First-principles data

Compound; Symmetry; System; Functional; Result
ordered K0.5Rb0.5AuO2; Amm2, orthorhombic; under biaxial strain of -2% in the (001) plane; PBEsol; atomic volume 20.1 Å³ per atom
La2ZnSiO6; P4/mmm, tetragonal; -; PET-OMat-S (machine-learned potential); atomic volume 11.5 Å³ per atom
TiNbC2; P4/mmm; -; AM05; "density of states within about 0.2 eV of the Fermi energy 0.324 states/eV per atom; average Fermi velocity 6.185 10⁵ m/s"
ordered Na0.5Li0.5YS2; Cm, monoclinic; -; r2SCAN; average electron effective mass 0.51 m_0